First-principles data

Compound, Space group, Theory, Magnetic moment [μB/atom]
NaBF4, P-4, DFT-r2SCAN, 0.0
Fe2Mo3N6, Cm, DFT-r2SCAN, 0.0